Calculated properties

r2SCAN+SOC gives Ti₃Ni [Pm3̄n] a density of states within about 0.4 eV of the Fermi energy of 1.226 states/eV per atom.